Computed values

Within r2SCAN meta-GGA, V_O with added S near the a-HfO$_2$/a-In$_2$O$_3$ interface (1.0 Å into the amorphous HfO2 from interface 1) (remark: one site in one model; a metastable level in HSE06; the same calculation in HSE06 missed its lab check) is found to have a transition level above valence band of amorphous In2O3 (+1/0) of 0.45 eV.